[SOGGA] TiNbCo2Cu in Pmc2_1: density of electronic states g(E) within roughly 0.4 eV on either side of the Fermi level = 0.860 states/eV per atom
[DFT (r2SCAN)] CaCu2AlS4 in I-42m, cadmium replacing aluminum (Cd(Al)), 1 in 4: density of electronic states g(E) within roughly 0.4 eV on either side of the Fermi level = 0.348 states/eV per atom